{"compound": "monoclinic Al8P7As", "space_group": "Cm, No. 8", "method": "DFT-PBE", "static k value": 10.6}